AuPd2 (Fm-3m)
functional: rev-vdW-DF2
DOS within ~0.4 eV of EF: 1.803 states/eV per atom